DFT results

| formula | space group | case | method | remark | substitutional energy [eV] |
|---|---|---|---|---|---|
| triclinic InGa2Al3P6 | P1 | Ge incorporated on the Ga sublattice (GeGa), site fraction 1/6 | PET-OMat-S (machine-learned potential) | - | 1.0 |
| wurtzite gallium(III) arsenide | P6_3mc | Te incorporated on the Ga sublattice (TeGa), site fraction 1/18 | GGA-PBEsol | doubtful | 2.8 |